Computed values

SevenNet-l3i5 (machine-learned potential) gives Bi4AsO4I (space group C2/m, no. 12) (uniaxial [100] strain of +2.25%, laterally clamped) an energy relative to the unstrained cell of 2.242 meV/atom and a uniaxial stress, positive in tension of 1.470 GPa.